DFT results

- ordered CdBr0.5Cl1.5 (Fmm2, no. 42): PBE+D3(BJ) excess enthalpy over a mechanical mixture of P-4m2 CdCl2 and P-4m2 CdBr2 1.565 meV atom⁻¹, mh* (harmonic average over directions) 1.196 m_e
- CdBrCl (Pmm2): RPBE+D3 (remark: doubtful: it includes the strain energy of another functional's geometry) excess enthalpy over a mechanical mixture of P-4m2 CdCl2 and P-4m2 CdBr2 2.254 meV atom⁻¹